When Y6ScGaN8 (P2/m) (-1.2% biaxial strain in the (001) plane) is calculated with PBEsol, the cell volume per atom is 13.1 Å³ per atom.
When Al3Ga2N7Sc2 (Cm, #8) is calculated with PBEsol, the formation energy per atom is -1.17 eV per atom.
When S3SeSnTi (P3m1, #156) ((0001) plane strained biaxially by +1.6%) is calculated with PBE+D3(BJ), the cell volume per atom is 21.6 Å³ per atom.
We ran PBE on a sheet of PbO and found that its CBM depth below vacuum is 1.66 eV.
We ran PBE on HfMoO6Pb (F-43m, #216) (remark: doubtful) and found that its reciprocal of the direction-averaged inverse hole effective mass is 1.769 m_e.
When CsNS (Amm2, #38) is calculated with r2SCAN, the wavenumber of the lowest-lying optical phonon at the Brillouin zone centre (negative if imaginary) is 95.04 cm-1.
When rock-salt erbium monoantimonide is calculated with PBE (remark: without LO-TO splitting), the highest-frequency Γ mode without LO–TO splitting is 132 cm-1.
When Br2CsIPb (P4/mmm, #123) (+1.6% [110] uniaxial strain) is calculated with PBEsol, the strain energy is 0.569 meV/atom and the tension-positive uniaxial stress is 0.273 GPa.